Calculated properties

Within DFT-r2SCAN, Nb4N4SO3 in P1 is found to have an enthalpy of formation of -1.6 eV/atom.
Within SevenNet-l3i5+D3(BJ) (machine-learned potential), RhNbGe in F-43m (remark: without LO-TO splitting) is found to have a highest optical phonon frequency at Γ of 206 cm⁻¹.
Within vdW-DF3-opt1, BeTe in F-43m ((110)-plane biaxial strain: +2.4%) is found to have a volume per atom of 23 Å3/atom.
ScLuAs2O8 in I-4m2 (under +1.5% shear between [001] and [100]) was studied in DFT-r2SCAN, where its calculated minimum direct band gap equals 4.662 eV.
Within rev-vdW-DF2, HgCd5Se4Te2 in P3m1 is found to have a volume per atom of 32 Å3/atom.
AgPtCaSr in C2 was studied in r²SCAN+D3(BJ), where its volume per atom equals 26 Å3/atom.
BiPb2SbSe5 in Cm was studied in DFT-r2SCAN, where its CBM effective mass equals 0.19 m_e.
CuBa2O2F2 in I4/mmm was studied in DFT-r2SCAN, where its enthalpy of formation equals -2.8 eV/atom.
Within rev-vdW-DF2, SnPb3S2Se2 in Cmmm is found to have a lowest zone-centre optic mode frequency (negative when imaginary) of -67.10 cm⁻¹.
Li2AgIn in F-43m was studied in HISS, where its DOS within ~0.2 eV of E_F equals 0.281 states/eV per atom and its average band velocity magnitude at E_F equals 11.99 10⁵ m/s.
GaLiH in R-3m was studied in DFT-PBEsol, where its volume per atom equals 14 Å3/atom.
Within optB88-vdW, BaZnGa2Si in I-4m2 is found to have a calculated band gap of 0.0 eV.